Rhenium diffusion via vacancies in IrAl (space group Pm3̄m, no. 221) (replacing aluminum, with an aluminum-site vacancy as its partner) was studied in PBEsol on r2SCAN geometries (remark: not checked against measurements; an upper bound; activation energies built on it missed their lab check), where its 3D migration barrier equals 2.66 eV and its highest saddle-point energy for solute jumps, relative to the most stable solute–vacancy pair equals 1.87 eV. Palladium diffusion via vacancies in NbC (space group Fm3̄m, no. 225) (replacing niobium, with a niobium-site vacancy as its partner) was studied in RPBE on r2SCAN geometries (remark: not checked against measurements; the ideal crystal is unstable in this method; activation energies built on it missed their lab check), where its 3D migration barrier equals 3.69 eV and its highest saddle-point energy for solute jumps, relative to the most stable solute–vacancy pair equals 3.69 eV. diffusion of the pair of substitutional Co and a vacancy on Cu sites along the (112)[1-10] symmetric tilt grain boundary in θ-CuAl2 was studied in GGA-PBEsol (remark: not checked against measurements; a path might leave an antisite behind; a lower path may exist), where its energy barrier to migration along [11̄0] equals 2.75 eV, its energy barrier to migration along [111̄] equals 2.75 eV, its minimum migration barrier over directions, relative to the bulk value equals 0.56 eV and its migration barrier in the easiest direction minus the bulk's, plus the segregation energy equals -0.64 eV. Cr migration by the vacancy mechanism in Ni2Al3 (space group P-3m1) (on Al's site, paired with a vacancy of Al) was studied in optB86b-vdW on r2SCAN geometries (remark: not checked against measurements; an upper bound; activation energies built on it missed their lab check), where its migration barrier within the (001) plane equals 0.61 eV, its E_m (3D), upper bound equals 1.11 eV and its highest saddle-point energy for solute jumps, relative to the most stable solute–vacancy pair equals 0.61 eV.